| Compound | Space group | Case | Functional | Remark | Result |
|---|---|---|---|---|---|
| F6KRe | Fm-3m | - | DFT-PBEsol | - | spin polarisation near the Fermi level 100 %; maximum local spin moment 1.523 Bohr magnetons |
| BiNiPd6 | P4/mmm | [001] axis strained by +2%, remaining dimensions unchanged | DFT (LDA) | - | D(E) averaged from about 0.2 eV below to about 0.2 eV above EF 1.478 states/eV per atom; spin polarisation near the Fermi level -38.38 %; maximum local spin moment 0.621 Bohr magnetons; magnetocrystalline anisotropy energy E_MCA (positive favors an easy axis) -0.042 meV atom⁻¹; magnetocrystalline anisotropy energy per unit volume (positive values favor an easy axis) -0.451 MJ/m³; element-resolved orbital moment for the most magnetic element 0.081 Bohr magnetons |
| Ag2LiSe4Ta | I-4 | [100] axis strained by -4.5%, remaining dimensions unchanged | DFT (LDA) | - | theoretical direct band gap 1.480 eV |
| Fe6MnNi | Pmm2 | - | DFT (r2SCAN) | - | D(E) averaged from about 0.2 eV below to about 0.2 eV above EF 0.658 states/eV per atom; spin polarisation near the Fermi level -57.56 %; maximum local spin moment 3.385 Bohr magnetons |
| Sr2Pt4AgSb3 | P-4m2 | -1.5% uniaxial strain along [001] | DFT (r2SCAN) | doubtful | D(E) averaged from about 0.2 eV below to about 0.2 eV above EF 0.350 states/eV per atom |
| Cu6Ni | C2/m | - | MACE-MPA-0 (machine-learned potential) | - | G_VRH 51.55 GPa; modulus of elasticity (Hill average) 137.5 GPa; Poisson's ratio νH in the Hill approximation 0.334; speed of sound (longitudinal, polycrystalline) 4.844 km/s; vt (polycrystal) 2.419 km/s; Debye temperature (elastic) 354.4 K |
| Ga2MoTa2 | P4/mbm | - | PET-OMAD-S (machine-learned potential) | - | mean atomic volume 15.7 A^3/atom |
| Ba3Cu2O5S2Sc2 | I4/mmm | (110) biaxial strain, ε∥ = +1%, ε⊥ = 0 | DFT-PBEsol | - | conduction-band effective mass 0.46 m₀ |